First-principles data

crystal; symmetry; method; result
OsSr2LiN4; P21/m; DFT-r2SCAN; distance to the next valence band of its spin 0.00 eV
TiAuGa2; Cmcm; DFT-r2SCAN; "absorption of a small sphere in water (400 to 700 nm) 11 μm²/μm³; absorption of a small sphere in water (700 to 1350 nm) 3.7 μm²/μm³"
YScIn2; Fm-3m; DFT-r2SCAN; "mean Bader basin volume (Y) 17.8 Å³; mean Bader basin volume (Sc) 14.3 Å³; mean Bader basin volume (In) 32.8 Å³"
NiS2O8; R3; DFT-HSE06; theoretical least direct gap 1.54 eV